Formula, Symmetry, Case, Method, Remark, Result
an O vacancy in amorphous InGaZnO4 of low density (5.53 g/cm³), -, "168-atom sample no. 5, Fermi level at the conduction band minimum, against ½O2", HISS, a learned potential made the glass; not checked against measurements; corrected for the glass's own relaxation, lowest formation energy plus long-range migration barrier (charge +2) 5.01 eV
reaction I2* → 2 I* on Ru/Si-terminated CsCl-type RuSi(110), -, -, optB88-vdW//rev-vdW-DF2, "the same calculation in rev-vdW-DF2 missed its lab check; no saddle, as the path falls straight to the products; a reactant or product has no intact minimum", energy of the proposed path's top relative to the gas-phase reactant -2.07 eV
monoclinic gallium oxide, -, "Sn_{Ga}, 1×10²⁰ defects per cm³ on octahedral gallium sites, each of charge +1, ignoring scattering by free electrons and holes", PBEsol (partly with r2SCAN force constants) + T-matrix and Boltzmann transport, the same calculation in r2SCAN missed its lab check on dopants that give free carriers; the defect's scattering is probably a little low; the longest shear waves are probably too slow, mean phonon-defect scattering rate (1 THz) 0.11 ns⁻¹
CH3CH2CH2(ads) → CH3CH2CH(ads) + H(ads) on the Ni(111) surface, -, -, rev-vdW-DF2, this method missed its lab check, activation barrier from the adsorbed reactant 0.41 eV
gas-phase electron-impact dissociative ionization SnF3(NH2) + e⁻ → F⁺ + SnF2(NH2) + 2e⁻, -, -, PBE0-D3(BJ)//ωB97X-D3(BJ), not checked against measurements, thermochemical threshold energy at 0 K 21.90 eV
initially clean Cu(110) after adsorption of 11.2 I atoms per nm², -, "removal of one surface atom as CuI(g), simulation cell with a 0.72 nm² cross-section parallel to the surface", RPBE//r2SCAN+rVV10, "not checked against measurements; a rebuilt layer, which a real surface needn't reach; an upper bound", "removal energy (at the easiest site found, with any ligands taken from the surface) 1.59 eV"
a-HfO2 with an OH site density of 6.7 sites/nm², -, "reaction O-H* + Hf(OtBu)4 → O-Hf(OtBu)3* + tBuOH (Hf(OtBu)4 = tetrakis(tert-butoxo)hafnium) at a full inhibitor layer of (dimethylamino)trimethylsilane (bound by SiMe3(NMe2) + H* → SiC3H9* + C2H7N; 2.5 per nm²), lateral cell area 1.19 nm², under 10 Pa of gas", transition-state theory on ωB97M-V//r2SCAN+rVV10, "not checked against measurements; a surface atom is drawn up, over an unknown barrier; crowded by its periodic images; from a constrained structure, not a true saddle; one patch of a glass that a learned potential made; the top may be a constrained point on the way into the layer; with estimated vibrations", Arrhenius activation energy of the reaction from the adsorbed state (250 °C) 1.30 eV; log10 of the rate constant of the reaction from the adsorbed state in s⁻¹ (250 °C) -3.7
anatase TiO2 with 1 Ca for Ti and 2 F for O in 16 formula units, -, "lowest arrangement found, stress-free", DFT-LDA, the same calculation in r2SCAN+rVV10 missed its lab check; the rutile cell can't hold a distortion that may lower it; these methods wrongly put other TiO2 phases below rutile, energy relative to the rutile phase -44.2 meV per formula unit
one excess Ca atom in organosilicate low-k dielectric (SiCOH) with 1/4 of bridges as CH2, -, "in charge state +2, mean value across supercells", r2SCAN meta-GGA, the glass is a bond-switching model, Bader charge of Ca (at the start of migration) 1.70 e; net spin moment (at the start of migration) 0 μB; distance from Ca to its nearest atom (at the start of migration) 2.39 Å; strain energy of the glass (at the start of migration) 1.48 eV
the gas-phase dissociative ionization e⁻ + ZrF3(NH2) → ZrF3 + NH2⁺ + 2 e⁻, -, -, CCSD(T)//ωB97X-D3(BJ), not checked against measurements, thermochemical threshold energy at 0 K 15.50 eV
clean (0001) surface of ruthenium, -, "reaction Ru(dmpd)2 → C14H21Ru* + H* (by C-H scission; Ru(dmpd)2 = bis(2,4-dimethylpentadienyl)ruthenium) at a full inhibitor layer of (dimethylamino)trimethylsilane (bound by SiMe3(NMe2) → SiC5H14N* + ½ H2; 1.9 per nm²), cell footprint 1.57 nm²", r2SCAN+rVV10, "not checked against measurements; an unconfirmed saddle; the inhibitors move aside, over an unknown barrier", "transition-state energy (relative to the separated reactants) 0.57 eV; activation barrier (from the adsorbed state) 0.90 eV; shift of the transition-state energy by the inhibitor (inhibited less uninhibited surface, each at its best site) 4.22 eV"
gas-phase dissociative electron attachment e⁻ + W(NtBu) → W⁻ + NtBu, -, -, PBE0-D3(BJ)//ωB97X-D3(BJ), not checked against measurements, thermochemical threshold energy at 0 K 4.21 eV
gas-phase reaction RhCp(C4H6) → RhCp + butadiene, -, C4H6: butadiene, PBE0-D3(BJ), not checked against measurements, bond dissociation enthalpy at 298 K 325.1 kJ/mol; reaction entropy at 298 K and 1 bar 202 J/(mol K)
MgRuSn4, I4/mcm, geometry optimized at the r²SCAN level, r2SCAN meta-GGA, -, mean Fermi velocity 5.82 ×10⁵ m/s
reaction MoO(acac)2* → MoO(acac)* + acac* on Mo(321), -, acac: acetylacetonate, optB88-vdW//rev-vdW-DF2, the same calculation in rev-vdW-DF2 missed its lab check, activation barrier from the adsorbed reactant 0.74 eV
gaseous AlH(vinyl), -, name: hydrido(vinyl)aluminium, binary-encounter-Bethe (BEB) theory on Hartree-Fock orbitals with an ωB97M-V threshold, not checked against measurements, "electron-impact ionization rate coefficient (Maxwellian electrons, kT = 2 eV) 7.7e-16 m³/s; electron-impact ionization rate coefficient (Maxwellian electrons, kT = 3 eV) 4.1e-15 m³/s; electron-impact ionization rate coefficient (Maxwellian electrons, kT = 5 eV) 2e-14 m³/s; electron-impact ionization rate coefficient (Maxwellian electrons, kT = 10 eV) 7.9e-14 m³/s"
a-Al2O3 with an OH site density of 7.2 sites/nm², -, "reaction O-H* + MoCl5 → O-MoCl4* + HCl at a full inhibitor layer of acetylacetone (enol) (bound by Hacac + OH* → C5H7O2* + H2O; 3.6 per nm²), less one molecule per cell,, cell footprint 1.11 nm²", optB88-vdW//r2SCAN+rVV10, "not checked against measurements; a product has no bond to the surface, and might desorb; a surface atom is drawn up, over an unknown barrier; one patch of a glass that a learned potential made; the slab has a lower form", reaction energy (from the separated reactants to the adsorbed products) -2.08 eV; reaction energy (from the separated reactants to the separated products) -1.66 eV
an isolated pair of neutral Al and Sn atoms, -, "lowest electronic state found, relative to the separate atoms", scalar-relativistic r2SCAN, not checked against measurements, interaction energy (0.2 Å apart) 11475.9 eV; interaction energy (0.25 Å apart) 7068.0 eV; interaction energy (0.3 Å apart) 4697.2 eV; interaction energy (0.35 Å apart) 3274.4 eV; interaction energy (0.45 Å apart) 1665.5 eV; interaction energy (0.5 Å apart) 1227.6 eV
splitting of Hf(NH2)Cl4* into HfCl4* + NH2* on the mixed hafnium/nitrogen-terminated HfN(100) surface, -, -, r2SCAN+rVV10//rev-vdW-DF2, this method puts whole depositions too far uphill; the program warned about an electronic state, reaction energy (each species adsorbed separately) 0.20 eV
"antipolar orthorhombic (Pbca) ZrO2 with La on 6.25% of the cation sites and compensating vacancies on 1.56% of the O sites, with the dopants filling adjacent cation planes in turn, normal to the polar phase's b axis", -, "stress-free, Zr30La2O63 cell", HSE06 on r2SCAN+rVV10 geometries, not checked against measurements, calculated band gap (counting any defect levels) 5.15 eV
Sn adatom on free-standing graphene with a tetravacancy (one C and its three nearest neighbours removed), -, -, rev-vdW-DF2 on r2SCAN+rVV10 geometries, the same calculation in r2SCAN+rVV10 missed its lab check; a lower path may be missing, energy relative to the free atom (at the transition state for passing through) -0.25 eV; energy relative to an adatom on the pristine sheet (at the transition state for passing through) 0.23 eV
dissociation of SiF2(NCO) into SiF(NCO) and F in the gas phase, -, -, PBE0-D3(BJ)//ωB97X-D3(BJ), not checked against measurements, bond dissociation energy at 0 K 4.66 eV
a-In-Ga-O (cation ratio In:Ga = 3:1), -, "O atom (bonded to 2 In and 2 Ga; to 1 In and 2 Ga without the defect; 3.97 Å from the defect) at an O vacancy holding one H (charge -1; as H on metal; the missing O was bonded to 2 In and 1 Ga; nearest metals In at 2.0 Å, In at 2.0 Å, In at 3.4 Å, In at 3.4 Å and In at 3.5 Å)", r2SCAN meta-GGA, "such values missed their lab check; a learned potential made the glass; metals trap two of the electrons, and in HSE06 such forms are almost never as stable as charge +1", quadrupole coupling C_Q of ¹⁷O 2.29 MHz; field-gradient asymmetry η 0.84
hcp Ti(0001) / C54 TiSi2(001) junction, -, "bottom layer first, surface-cell ratio 19:7, at most 0.9% strain, each crystal's close-packed direction rotated by 11° relative to that of the one below, lattice parameters ordered a < b < c", PBEsol + Landauer transport, the same calculation in r2SCAN missed its lab check on sharp joins of pure metals; an idealized interface; may not be converged; its magnetic state is unsure, specific resistance 3.46 fΩ m²; mean electron reflection probability (incident from the lower Ti) 72.7 %; mean electron reflection probability (incident from the upper TiSi2) 62.8 %; Landauer conductance per area 0.1960 ×10¹⁵ S/m²